Calculated properties

Calculations on SiGe₄C (P3m1) (+2.25% uniaxial strain parallel to [11̄00]) with HISS (remark: without LO-TO splitting) yield a highest Γ-point phonon frequency of 690 cm⁻¹.
Calculations on ZrSiNbN₃ (P3m1) with HSE06 (remark: without LO-TO splitting) yield a highest Γ-point phonon frequency of 748 cm⁻¹.
With HSE06, we obtain for Si₃Sn (C2/m) (remark: without LO-TO splitting) a highest Γ-point phonon frequency of 488 cm⁻¹.
With PBEsol, we obtain for LiBa₂NTe (P4/mmm) (remark: doubtful: two programs disagree under PBEsol; without LO-TO splitting) a highest Γ-point phonon frequency of 330 cm⁻¹.